At the hybrid DFT (HSE06) level, Gd₂Te₃ (space group Pnma) shows a calculated band gap of 0.47 eV. According to hybrid DFT (HSE06), Al₂Br₈Co (space group C2/m) has a calculated band gap of 3.71 eV. At the hybrid DFT (HSE06) level, C₁₀H₁₆O₅ (space group P2₁) shows a calculated band gap of 5.87 eV. At the hybrid DFT (HSE06) level, Cr₂O₈PdSr (space group P3̄) shows a calculated band gap of 2.49 eV. At the r²SCAN+rVV10 level, Cl₆Cu₂GeRb₂ (space group C2/m) shows a calculated band gap of 1.78 eV. At the hybrid DFT (HSE06) level, As₃SbSc₄ (space group Cmmm) shows a calculated band gap of 0.00 eV. According to hybrid DFT (HSE06), CrO₅P (space group P4/n) has a calculated band gap of 3.37 eV. At the hybrid DFT (HSE06) level, FeTe₈Ti₄ (space group C2/m) shows a calculated band gap of 0.00 eV. According to hybrid DFT (HSE06), K2NpSe3 (space group C2/m) has a calculated band gap of 2.50 eV. At the hybrid DFT (HSE06) level, S₃Sc₆Se₂Te (space group C2/m) shows a calculated band gap of 0.00 eV. At the r²SCAN+rVV10 level, Sr3Ca2Sb3 (space group P63/mcm) shows a calculated band gap of 0.00 eV. At the hybrid DFT (HSE06) level, Bi₂SrZn₂ (space group P3̄m1) shows a calculated band gap of 0.00 eV.